First-principles data

Sr$_2$La$_4$Sb$_3$N$_2$ [#139]
functional: r²SCAN+rVV10
absorption of a small sphere in water (400 to 700 nm): 7.2 μm²/μm³
absorption of a small sphere in water (700 to 1350 nm): 2.7 μm²/μm³

MgCoSi$_3$ [#65]
functional: r2SCAN
absorption of a small sphere in water (400 to 700 nm): 15 μm²/μm³
absorption of a small sphere in water (700 to 1350 nm): 6.2 μm²/μm³